* Cu impurity at the Σ7 (321)[-111] symmetric tilt grain boundary of face-centered cubic Al, lowest-energy site, one solute atom per 1.19 nm²: DFT-r2SCAN minimum Cu-Al distance from the solute 2.51 Å, Voronoi cell volume of the Cu solute 14.7 Å³